Computed values

hafnium(IV) oxide (Pbca, no. 61) (at 8 GPa) was studied in PBE, where its enthalpy relative to the P42/nmc structure equals -21.80 meV/atom.
titanium disulphide (P6_3/mmc, no. 194) (at 4 GPa) was studied in LDA (remark: doubtful: it includes the strain energy of another functional's geometry), where its enthalpy relative to the P42/nmc structure equals -155.8 meV/atom.